Calculated properties

* H interstitial near the Si3N4–Si(111) interface, d = 2.4 Å into Si from interface 2, 1-fold Si coordination for q = +1, 1-fold for q = -1: HSE (remark: one site in one model; this method missed its lab check) A_iso(29Si) of the atom with the highest spin population, q = 0 -252.5 MHz